DFT results

formula  system  functional  remark  ideal strength in tension, taken as the highest normal stress [GPa]
A1 (fcc) Cu as an ideal crystal  loaded normal to the (335) plane at 0 K, laterally constrained and unsheared, in its minimal cell (no slip allowed)  RPBE  not checked against measurements  17.8